## amorphous phase of In-Ga-Zn-O with 2:3:1 cation stoichiometry, In atom (neighbours O at 2.12, 2.14, 2.15, 2.19, 2.29 and 2.45 Å; nearest metal Ga at 3.16 Å; 2.88 Å from the defect) at interstitial H (charge +1; as a hydroxyl; nearest metals Ga at 2.5 Å, Zn at 2.6 Å, Zn at 2.8 Å, In at 2.9 Å and In at 2.9 Å)
DFT (r2SCAN) results
remark: such values missed their lab check, which had only other elements; a learned potential made the glass
nuclear quadrupole interaction constant C_Q(¹¹⁵In): -176 MHz
quadrupolar asymmetry: 0.78

## amorphous In2O3, In atom (bonded to 5 O; to 6 O without the defect; 2.72 Å from the defect) at an O vacancy (charge +2; the missing O was bonded to 4 In; nearest metals In at 2.3 Å, In at 2.5 Å, In at 2.5 Å, In at 2.7 Å and In at 3.7 Å)
DFT (r2SCAN) results
remark: such values missed their lab check, which had only other elements; a learned potential made the glass; the sign means little, as η is near 1
nuclear quadrupole interaction constant C_Q(¹¹⁵In): -249 MHz
quadrupolar asymmetry: 0.97

## amorphous phase of In-Ga-Zn-O with 1:2:1 cation stoichiometry, In atom (bonded to 6 O; 2.94 Å from the defect) at interstitial H (charge -1; as a hydroxyl; nearest metals In at 2.7 Å, In at 2.9 Å, Ga at 3.1 Å, Ga at 3.2 Å and In at 3.2 Å)
DFT (r2SCAN) results
remark: such values missed their lab check, which had only other elements; a learned potential made the glass; metals trap two of the electrons, and in HSE06 such forms are almost never as stable as charge +1; includes a lasting rearrangement of the glass
nuclear quadrupole interaction constant C_Q(¹¹⁵In): -164 MHz
quadrupolar asymmetry: 0.28

## a-InZnO (In:Zn = 5:1), In atom (bonded to 6 O at 2.14 to 2.26 Å), defect-free, quenched sample 7
DFT (r2SCAN) results
remark: such values missed their lab check, which had only other elements; a learned potential made the glass
nuclear quadrupole interaction constant C_Q(¹¹⁵In): 99 MHz
quadrupolar asymmetry: 0.52

## amorphous phase of In-Ga-Zn-O with 2:1:3 cation stoichiometry, In atom (bonded to 5 O; to 6 O without the defect; 2.47 Å from the defect) at an O vacancy holding one H (charge -1; as H on metal; the missing O was bonded to 2 In and 2 Zn; nearest metals Zn at 1.5 Å, In at 1.7 Å, Zn at 2.1 Å, In at 2.5 Å and In at 3.5 Å)
HSE06 on r2SCAN geometries results
remark: such values missed their lab check, which had only other elements; a learned potential made the glass; it may ionize in a larger cell; metals trap two of the electrons, and in HSE06 such forms are almost never as stable as charge +1
nuclear quadrupole interaction constant C_Q(¹¹⁵In): 202 MHz

## a-InGaO (In:Ga = 2:1), In atom (bonded to 6 O; to 7 O without the defect; 2.47 Å from the defect) at an O vacancy (charge +2; the missing O was bonded to 4 In; nearest metals In at 2.2 Å, In at 2.3 Å, In at 2.3 Å, In at 2.5 Å and In at 3.6 Å)
LAK on r2SCAN geometries results
remark: such values missed their lab check, which had only other elements; a learned potential made the glass
nuclear quadrupole interaction constant C_Q(¹¹⁵In): -158 MHz

## a-InZnO (In:Zn = 1:3), In atom (neighbours O at 2.11, 2.12, 2.13, 2.17 and 2.23 Å; nearest metal In at 3.15 Å; 3.25 Å from the defect) at interstitial H (charge +1; as a hydroxyl; nearest metals Zn at 2.3 Å, Zn at 2.4 Å, In at 2.7 Å, Zn at 2.9 Å and Zn at 3.2 Å)
DFT (r2SCAN) results
remark: such values missed their lab check, which had only other elements; a learned potential made the glass; includes a lasting rearrangement of the glass
nuclear quadrupole interaction constant C_Q(¹¹⁵In): 202 MHz
quadrupolar asymmetry: 0.42

## amorphous In-Ga-Zn oxide (In:Ga:Zn = 10:1:1), In atom (bonded to 5 O; to 6 O without the defect; 2.91 Å from the defect) at an O vacancy (charge 0; the missing O was bonded to 4 In; nearest metals In at 1.7 Å, In at 2.0 Å, In at 2.5 Å, In at 2.9 Å and Zn at 3.7 Å)
HSE06 on r2SCAN geometries results
remark: such values missed their lab check, which had only other elements; a learned potential made the glass; the sign means little, as η is near 1
nuclear quadrupole interaction constant C_Q(¹¹⁵In): -186 MHz